First-principles data

subsurface Cl_i beneath Al/Ni-terminated NiAl(110), Cl: 1.4 at./nm², strongest-binding site 2.15–4.3 Å deep
functional: rev-vdW-DF2
Δz of Cl from the topmost clean-surface atoms (positive outward): -2.58 Å
closest chlorine–nickel contact distance: 2.06 Å
closest chlorine–aluminum contact distance: 2.19 Å
Bader effective charge of Cl: -1.03 e